Calculated properties

PBE0-D3(BJ)//ωB97X-D3(BJ) gives gas-phase dissociative attachment (e + AlCl₂(SH) → SH + AlCl₂⁻) (remark: not checked against measurements) a thermochemical threshold E$_{th}$(0 K) of 1.65 eV.